Germanium replacing zinc in zinc-blende ZnS (net spin 0 μB at charge +2 and 1 μB at charge +1) was studied in r2SCAN meta-GGA (remark: such values missed their lab check), where its relaxation energy in charge state +2, from the equilibrium geometry of charge state +1 equals 0.74 eV, its SHR in charge state +2, from the geometry of charge state +1 equals 21, its effective vibrational energy ħΩ of the charge +2 state along the +2/+1 configuration coordinate equals 34 meV, its relaxation energy in charge state +1, from the equilibrium geometry of charge state +2 equals 0.78 eV, its SHR in charge state +1, from the geometry of charge state +2 equals 25 and its effective vibrational energy ħΩ of the charge +1 state along the +2/+1 configuration coordinate equals 31 meV. Within transition-state theory on rev-vdW-DF2//r²SCAN+rVV10, the etch step (*N)2(*NH)SiF + HF(g) + HF(g) → (*N)(*NH)SiF2 + *NH + HF(g) (HF breaking the Si-N back bond (to *N), with a second HF as the proton's relay) on amorphous Si3N4 surface terminated with 4.3 NH2 and 4.3 NH per nm² (at the Si that starts bonded to F at 1.61, N at 1.70, N at 1.78 and N at 1.82 Å, whose 1.78 Å bond breaks, 1.16 nm² cell) (remark: r2SCAN+rVV10 missed its lab check on barriers; a higher saddle may lie on the way; a proton is already shared or passed in the adsorbed state; its edge-sharing tetrahedra may be unusually reactive; one patch of a glass that a learned potential made; one site of one small amorphous model; the surface is metastable, as it has a lower form) is found to have a base-10 logarithm of the first-order rate constant in s⁻¹ for reaction of the adsorbed reactant at 25 °C of -14.5, a base-10 logarithm of the first-order rate constant in s⁻¹ for reaction of the adsorbed reactant at 250 °C of -2.7 and a base-10 logarithm of the first-order rate constant in s⁻¹ for reaction of the adsorbed reactant at 600 °C of 3.5. Within CCSD(T)//ωB97X-D3(BJ), the gas-phase dissociative ionization e⁻ + GeEtCl3 → GeEtCl2⁺ + Cl + 2 e⁻ (remark: not checked against measurements) is found to have a 0 K thermochemical threshold energy of 11.58 eV. Rhodium replacing zinc in B4 ZnO (charge 0, spin 3/2, about C3v symmetry, nucleus: O with 4 Zn at 1.96 to 1.98 Å, 5.01 Å from the atom with the most spin, mean of 6 alike) was studied in DD-PBE0 on HSE06 geometries (remark: the sign means little, as η is near 1), where its oxygen-17 quadrupole coupling constant (QCC) equals 0.18 MHz. Si at the coincidence interface of Cu(111) with Ta-terminated rock-salt TaN(111) (one solute atom per 0.72 nm², matched at 13:9 surface cells, rotated by 13.9°, TaN strained by -2.3% and -2.3%) was studied in r2SCAN meta-GGA (remark: not checked against measurements; an idealized interface, with no sites tried inside the TaN; the partner has distorted; the conductor would break within itself first), where its surface segregation energy E_seg^surf relative to substitution in bulk Cu, solute on the TaN fracture surface (negative if bound) equals -0.54 eV. The hydrogen-manganese pair (H_{i}–Mn_{Ga}) in wurtzite GaN (charge +1, spin 2, about Cs symmetry, nucleus: H with 1 N at 1.01 Å and 1 Mn at 1.94 Å, part of the defect, 1.94 Å from the atom with the most spin) was studied in HSE06 hybrid DFT, where its ¹H Fermi contact coupling equals -5.98 MHz, its ¹H anisotropic hyperfine constant b (A∥ = a + 2b) equals 13.2 MHz, its site spin magnetisation (Voronoi-cell integration) equals 0.082 electrons, its spin-up minus spin-down s occupation in the atom's PAW sphere equals -0.005 electrons and its site-projected net spin of p character (PAW sphere) equals 0.008 electrons. A surface Al atom (bonded to F and 3 N; 1.7 Å below the adsorbate-free surface's top heavy atom) beside intact adsorbed SiH4 on (0001)-oriented AlN with three-quarters of a monolayer of fluorine atoms, referenced to the topmost aluminum layer (coverage 1.00 per nm²) was studied in r²SCAN+rVV10 (remark: the slab has an unscreened polarization field; a bond of the surface opens), where its bonded Al–F distance equals 1.66 angstrom, its minimum Al–N bond length equals 1.90 angstrom and its longest Al-N bond distance equals 1.92 angstrom. V_O in amorphous In-Hf-Zn-O (In:Hf:Zn = 3:1:2 at. ratio) (mean over sites) was studied in HSE06 (relaxed in HSE06) (remark: a learned potential made the glass; not checked against measurements; the RPA puts such levels lower in energy; some of its traps are shallow in r2SCAN, and may ionise in a larger cell; leaves out sites that trap nothing; at some sites another trap is over 1 eV lower), where its trap depth Ec − Et (0/2+) equals -0.27 eV and its thermodynamic +2/0 transition level measured down from the CBM, both charges on a single site equals 0.13 eV. The reaction O-BCl2* + H2O → O-BCl(OH)* + HCl (co-reactant's ligand exchange; following O-H* + BCl3 → O-BCl2* + HCl; the grafted B is bonded to one O and one OH of the surface) on amorphous InGaZnO4 with 6.9 OH per nm² (1.16 nm² cell) was studied in ωB97M-V//r²SCAN+rVV10 (remark: r2SCAN+rVV10 missed its lab check on barriers; one patch of a glass that a learned potential made; the barrier may be largely the molecule's release from another site; the saddle covers only part of the step; the saddle may be that of another motion; the starting surface has a lower form), where its Ea, largest rise from a local minimum to a saddle point equals 0.65 eV and its TS energy vs. separated reactants equals -0.36 eV. Calcium replacing silicon in 4H-SiC (4H polytype, charge 0, spin 1, on the quasi-cubic site of Si, about Cs symmetry, nucleus: C with 4 Si at 1.87 to 1.90 Å, 2.76 Å from the atom with the most spin, mean of 2 alike) was studied in HSE06 hybrid DFT, where its ¹³C isotropic hyperfine parameter a_iso equals 8.40 MHz, its anisotropic ¹³C HFC A_aniso (A∥ = A_iso + 2A_aniso) equals 3.49 MHz, its site spin magnetisation (Voronoi-cell integration) equals 0.060 electrons, its spin-up minus spin-down s occupation in the atom's PAW sphere equals 0.004 electrons and its site-projected net spin of p character (PAW sphere) equals 0.036 electrons. A Ga atom (with a share of the trapped electrons; neighbours O at 1.83, 1.97 and 2.00 Å; nearest metal Ga at 2.46 Å; 2.41 Å from the defect) at interstitial H (charge -1; as a hydroxyl; nearest metals Zn at 2.4 Å, Ga at 2.4 Å, Ga at 2.4 Å, Zn at 2.5 Å and Ga at 2.6 Å) in amorphous ternary oxide containing gallium and zinc in a mole ratio of 2 to 1 was studied in LAK on r²SCAN geometries (remark: such values missed their lab check; a learned potential made the glass; metals trap two of the electrons; includes a lasting rearrangement of the glass), where its C_Q (e²qQ/h) of ⁷¹Ga equals -33.2 MHz and its η (EFG) equals 0.67. gaseous Co(Me-amd)(HCOO) (Me-amd: N,N'-dimethylacetamidinate) was studied in r²SCAN-D4//ωB97X-D3(BJ), where its doublet-minus-quartet energy equals 14.7 kJ/mol.